formula, system, method, nearest-neighbor distance from the molecule's Ir to inhibitor H [Å], z-position of the precursor Ir relative to the top heavy atom of the undisturbed layer [Å], q_Bader of the adsorbed molecule [e]
bare Cu(111) surface, "(1,3-cyclohexadiene)(methylcyclopentadienyl)iridium adsorbed on a full inhibitor layer of aniline (bound by aniline → C6H6N* + ½ H2; 5.4 per nm²), less one molecule per cell,, in-plane cell area 1.48 nm²", r2SCAN+rVV10, 2.92, 3.2, 0.01